Simulation summary

Crystal	Space group	Functional	Result
As2BiGa2In	P3m1	PBEsol	density 6.187 g/cm3; mean distance to the closest neighbouring atom 2.519 Å; length of lattice vector a 4.260 Å; lattice parameter c 10.47 Å; average of the 4 shortest interatomic distances from the As site 2.558 Å
Ge3As4	P63	r2SCAN	density 4.587 g/cm3; mean distance to the closest neighbouring atom 2.475 Å; length of lattice vector a 10.43 Å; lattice parameter c 3.979 Å; minimum Ge–neighbor distance d_min 2.474 Å
Ti3Mn	Pm-3m	PBEsol	density 5.424 g/cm3; mean distance to the closest neighbouring atom 2.780 Å; length of lattice vector a 3.932 Å; average of the 12 shortest interatomic distances from the Ti site 2.780 Å
ordered Ga0.5Al0.5N	Ima2	PBEsol	density 4.742 g/cm3; mean distance to the closest neighbouring atom 1.905 Å; length of lattice vector a 6.273 Å; cell parameter along the b axis 6.272 Å; lattice parameter c 8.881 Å